DFT results

formula, space group, system, theory, remark, result
interstitial-type H defect near the boundary of non-crystalline HfO2 on non-crystalline InGa3Zn2O8, -, "on the a-InGa3Zn2O8 side, 3.3 Å from interface 2, bonds to O: 1 at charge +1, 1 at charge -1", HSE06, one site in one model; its depth differs with its charge, "net spin magnetic moment in charge state +1 0.00 μ_B; H–O bond length, the shortest bond of the H atom, in charge state +1 0.974 Å; atomic charge of H in the intrinsic atomic orbital basis, charge state +1 0.35 e"
Mo(CO)6 adsorbed on the clean m-WO3(001) surface, -, "non-dissociative adsorption, θ = 0.92 nm⁻²", r2SCAN+rVV10, not checked against measurements, adsorption energy (negative if bound) -0.90 eV
interstitial Ba in fluorinated silica glass (SiOF) containing 7% F, -, "for q = 0, averaged over cells with only the lowest-energy site of each counted", r2SCAN, the glass is a bond-switching model, atoms-in-molecules (AIM) charge on Ba 1.67 e; net spin moment 0 μ_B
gas-phase dissociative electron attachment e⁻ + GaCl2(NMe3) → GaCl2⁻ + NMe3, -, -, r2SCAN-D4//ωB97X-D3(BJ), not checked against measurements, reaction threshold energy from thermochemistry at 0 K -1.70 eV
pristine (-111) facet of m-HfO2, -, "surface Hf atom (bonded to 6 O, and to N of the adsorbate; 1.3 Å below the adsorbate-free surface's top heavy atom) beside reacted trisilylamine (split into SiH3 (on O) and H6NSi2 (on Hf)), surface coverage 0.76 nm⁻²", PBEsol ΔSCF on r2SCAN+rVV10 geometries, "its lab check passed, but had no case like this; other products may be lower; less sure for a transition metal in a compound", hafnium 4f7/2 core-electron binding energy shift (ΔCEBE) from the same level in the substrate -0.24 eV
aqueous cleavage of the In-N bond of [In(OH)3-NH2]⁻ (a cluster model of InN in an alkali) by H2O2 (keeping its O-O bond), -, "3 additional explicit H₂O, etchant at 1 mol L⁻¹, path starting with binding of the new group at the metal center", r2SCAN-D4/SMD//B3LYP-D4, "this method missed its lab check; the change with temperature is unreliable; the metal has fewer neighbors than in many solids, so may react far more easily than its film; the metal may hold too few waters; ωB97M-V's barriers on metals are below measured ones", "log₁₀(k_TST/s⁻¹) per bond (80 °C, [etchant] = 1 M) 7.5"
tungstenite (S2W), P63/mmc, "pair made of an interstitial hydrogen atom and nitrogen substituting for sulfur, 2H polytype, at the measured lattice, charge 0, atom: N with 1 H at 1.02 Å and 3 W at 2.10 Å, part of the defect", r2SCAN ΔSCF, such values missed their lab check, "N 1s core-level binding energy shift relative to substitutional N on the S site in charge state -1 2.03 eV; initial-state term of ΔEB(N 1s) (reference: N on the S site, defect charge -1) 1.49 eV; final-state relaxation contribution to the N 1s BE shift (reference: N on the S sublattice at charge -1) 0.54 eV"
3-layer stack of WSi2N4 in AbBcBbA BcCaCcB CbBaBbC stacking, -, "stacking written from the bottom layer up, anion sites capitalized", optB86b-vdW, not checked against measurements, "lattice constant set equal to that of the freestanding monolayer 2.908 Å; interlayer adhesion energy per interface 28.77 meV Å⁻²; electrostatic potential difference (vacuum above minus vacuum below) 141.0 mV; 2D polarization Pz (+z upward, normal to the layers) 1.248 pC/m"
amorphous InGaZnO4 quenched at 270 K/ps, -, "O atom (bonded to 2 Ga and 1 Zn; 2.87 Å from the defect) at an O vacancy holding one H (charge -1; as H on metal; the missing O was bonded to 2 In, 1 Ga and 1 Zn; nearest metals In at 1.9 Å, Ga at 1.9 Å, Zn at 2.0 Å, In at 2.7 Å and Ga at 3.6 Å)", HSE06 on r2SCAN geometries, "such values missed their lab check; a learned potential made the glass; it may ionize in a larger cell; metals trap two of the electrons, and in HSE06 such forms are almost never as stable as charge +1", NQCC C_Q for ¹⁷O 5.90 MHz
substrate-free film of 2 cation layers cut parallel to (0001) from a wurtzite-type ZnO crystal (P63mc), -, "2 by 2 cell, the positive face taking up 2 F⁻ and the negative face the same number of H⁺ for every 36 Å²", one-shot HSE06 on r2SCAN+rVV10 orbitals and geometries, not checked against measurements; sensitive to the arrangement of H; the k-mesh can miss a band edge, ionization potential E_vac − E_VBM at the positively polarized surface 7.81 eV; ionisation potential at the negatively polarised face 6.16 eV; EA (positive polar face) 4.43 eV; electron affinity (EA) on the face with negative polarisation charge 2.79 eV; calculated bandgap energy (counting any surface states) 3.4 eV
amorphous In-Ga oxide (In:Ga = 1:1), -, "In atom (bonded to 5 O and 1 H; to 6 O without the defect; 2.05 Å from the defect) at an O vacancy holding one H (charge +1; as H on metal; the missing O was bonded to 3 In and 1 Ga; nearest metals Ga at 1.8 Å, In at 2.3 Å, In at 2.4 Å, Ga at 3.2 Å and In at 3.3 Å)", r2SCAN, "such values missed their lab check, which had only other elements; a learned potential made the glass", ¹¹⁵In nuclear quadrupole coupling constant (C_Q) -167 MHz; asymmetry parameter η of the electric field gradient tensor 0.42
CH3C(CH3)N on the Si-terminated (111) surface of NiSi2, -, -, r2SCAN+rVV10//rev-vdW-DF2, the same calculation in rev-vdW-DF2 missed its lab check, "ΔEf (vs. CH4(g), NH3(g), H2(g)) 2.55 eV"
asymmetric 40.5° grain boundary (5 -14 3)/(-5 -13 6) (Σ23) in CsCl-type IrAl, -, -, r2SCAN, -, Vxs/A 0.53 Å; shortest Al–Al interatomic distance 2.57 Å; shortest Al–Ir interatomic distance 2.38 Å; shortest Ir–Ir interatomic distance 2.58 Å
Si–C bond-breaking reaction of SiF3-CH2SiH3 (a cluster modeling SiC or SiCO) with HF2⁻ in water, -, "microsolvated by 3 extra waters, 1 mol/L etchant, associative route", DLPNO-CCSD(T)/CBS//B3LYP-D4 plus ωB97M-V/SMD solvation, this method missed its lab check, "largest free energy barrier at 25 °C measured from the reactants or any preceding minimum 119.0 kJ mol⁻¹; log₁₀(k_TST/s⁻¹) per bond (25 °C, [etchant] = 1 M) -8.0"
gas-phase dissociative electron attachment e⁻ + InH3(NMe3) → InH2(NMe3)⁻ + H, -, -, CCSD(T)//ωB97X-D3(BJ), not checked against measurements, reaction threshold energy from thermochemistry at 0 K 2.32 eV
"polar orthorhombic (space group No. 29) HfO2 with Si on 6.25% of cation sites, the dopants arranged to fill adjacent cation planes normal to c in turn", -, "σ = 0, Hf30Si2O64 simulation cell, monodomain, direction 1 = longest axis, direction 3 = +P defined from the fluorite structure", r2SCAN+rVV10, not checked against measurements, stiffness coefficient C11 332 GPa; stiffness coefficient C22 392 GPa; stiffness coefficient C33 401 GPa; stiffness coefficient C23 134 GPa; stiffness coefficient C13 104 GPa; stiffness coefficient C12 132 GPa
amorphous solid Mo80Al20, -, melt-quench model, r2SCAN on PBEsol geometries, one sample is partly crystalline; not fully relaxed; a learned potential made the glass, total DOS per atom at the Fermi energy 0.68 states/(eV atom)
amorphous Al2O3 bearing 7.2 fluorine atoms per square nanometer, -, "N atom (bonded to 2 H and C, and to Al of the surface) of intact adsorbed aniline, surface coverage 0.90 nm⁻²", r2SCAN ΔSCF on r2SCAN+rVV10 geometries, "its lab check passed, but had no case like this; one small patch, and a learned potential made the glass; the surface is metastable, as it has a lower form; a bond of the surface opens", binding energy Eb of the nitrogen 1s level with respect to the vacuum level of the surface without adsorbates (calibrated to one measured line) 407.25 eV
bare W(110), -, "reaction [I]* + HfCp(NMe2)3 → NMe2* + [I]Hf(C5H5)(NMe2)2 (HfCp(NMe2)3 = (cyclopentadienyl)tris(dimethylamido)hafnium) at a full inhibitor layer of iodoethane (bound by EtI → C2H4* + I* + ½ H2; 2.7 per nm²), 1.48 nm² cell", r2SCAN+rVV10, not checked against measurements, "transition-state level, with the zero of energy at the separated reactants 1.05 eV; barrier height measured from the adsorbed state 1.82 eV; reaction energy with the products still adsorbed, referenced to the separated reactants -0.13 eV; E(separated products) − E(separated reactants) 0.31 eV"
Cu adatom on Mo(100), -, -, RPBE, the same calculation in r2SCAN+rVV10 missed its lab check on barriers; probably depends on the cell's size, Ea for exchange with a surface atom 1.094 eV
reaction Ru(acac)3(g) + 3/2 Al(CH3)3(g) → Ru(s) + 3/2 Al(acac)(CH3)2(g) + 15/4 C2H4(g) + 3/2 CO2(g), -, acac: acetylacetonate, optB88-vdW//rev-vdW-DF2, "this method missed its lab check, putting depositions too far uphill", ΔE_rxn (electronic) -1.20 eV; reaction free energy at 200 °C with each gas at 1 bar -4.38 eV; reaction free energy at 300 °C with each gas at 1 bar -4.99 eV; reaction free energy at 400 °C with each gas at 1 bar -5.60 eV
the gas-phase dissociative ionization e⁻ + Rh(allyl)2 → Rh(allyl)⁺ + allyl + 2 e⁻, -, -, ωB97M-V//ωB97X-D3(BJ), "not checked against measurements; unsure, as CCSD(T) disagrees", reaction threshold energy from thermochemistry at 0 K 9.33 eV
"fluorine-modified α-MoO3(010) (10.8 O/nm² of the bare surface replaced, each by 2 F)", -, "reaction O(surface) + 2 HF(g) → 2 F(surface) + H2O(g), periodic surface cell, 1.29 nm² in area", RPBE//r2SCAN+rVV10, "not checked against measurements; a rebuilt layer, which a real surface needn't reach; the slab may be too thin", mean ΔE_rxn from zero up to this coverage -0.47 eV; average ΔE of reaction over the coverage range from 7.0 per nm² to the present coverage -0.19 eV
gas-phase dissociative ionization e⁻ + HNsBu2 → NsBu2 + H⁺ + 2 e⁻, -, parent molecule: di-sec-butylamine, B2GP-PLYP-D3(BJ)//ωB97X-D3(BJ), this method's mean absolute error is over its lab check's limit, reaction threshold energy from thermochemistry at 0 K 17.41 eV
amorphous TiO2 with 4.1 OH per 100 Å² of surface, -, "reaction C4H9S* + H2 → BuSH + H* at a full inhibitor layer of butanethiol (bound by BuSH + OH* → C4H9S* + H2O; 2.7 per nm²), A = 1.46 nm², P = 10 Pa", transition-state theory on r2SCAN+rVV10, this method missed its lab check on layers' densities and losses; one patch of a glass that a learned potential made, log10[k_des(product) (s⁻¹)] at 250 °C 8.8; log10 of the fraction of impinging molecules that react at 250 °C -14.3
"Sc-doped layered hexagonal AlN (27.1% of cation sites, layers held flat)", -, "film constrained in plane to the (0001) net of the wurtzite phase, equibiaxial strain 0%, alloy modeled by one Al35Sc13N48 SQS", r2SCAN, not checked against measurements, total energy relative to the wurtzite-structure film 283.3 meV per formula unit
gaseous Rh(Me-amd)(CO), -, "name: carbonyl(N,N'-dimethylacetamidinato)rhodium", PBE0-D3(BJ)//ωB97X-D3(BJ), not checked against measurements, IE_v 7.08 eV; adiabatic ionisation potential (AIP) 6.78 eV; E(neutral) − E(anion) with both at the neutral equilibrium geometry 0.63 eV; adiabatic electron affinity Eea 1.11 eV
diamond-cubic Ge, Fd-3m, "Sn on Ge's site next to interstitial H, net spin 0 μB at charge +1 and 1 μB at charge 0, in a metastable form at charge +1", HISS, "one charge is never the lowest (negative U); the pair isn't bound at some charges; one charge would lose its carrier to a band; from an extrapolated curve; such barriers missed their lab check, and real ones can be far lower", "classical barrier to electron trapping by the defect in charge state +1, from configuration-coordinate curves 1.70 eV"
CuInP2S6-type monolayer CuInP2S6, -, "εxx = εyy = +2%, relaxed from a polar configuration, dipole along +z", HSE06 on r2SCAN+rVV10 geometries, not checked against measurements, calculated bandgap energy 2.6 eV
amorphous In-Ga-Zn-O (In:Ga:Zn = 3:1:2), -, "O atom (bonded to 3 In and 1 Zn; to 3 In without the defect; 2.92 Å from the defect) at interstitial H (charge -1; as a hydroxyl; nearest metals Ga at 2.4 Å, In at 2.6 Å, Zn at 2.7 Å, In at 2.7 Å and In at 2.9 Å)", r2SCAN, "such values missed their lab check; a learned potential made the glass; metals trap two of the electrons, and in HSE06 such forms are almost never as stable as charge +1; includes a lasting rearrangement of the glass", NQCC C_Q for ¹⁷O 2.64 MHz; asymmetry parameter η of the electric field gradient tensor 0.57
the aqueous reaction SiF4 + H3PO4 → HF + SiF3(OP(O)(OH)2), -, "undissociated molecules at 1 mol/L in pure water, no explicit solvent", LC-ωPBE-D3(BJ)/SMD//B3LYP-D4, checked against only a few measurements; the continuum hydrates HF too weakly, Gibbs free energy of reaction at 25 °C 32.5 kJ mol⁻¹
"reaction intermediate of Hf(CH3O)4 + AlH3 → HfH(CH3O)3 + AlH2(CH3O) (ligand exchange, gas phase)", -, "singlet spin state, old bonds retained alongside the new", r2SCAN-D4//ωB97X-D3(BJ), not checked against measurements, "H_rel (298 K, separated reactants as zero) -160.2 kJ mol⁻¹"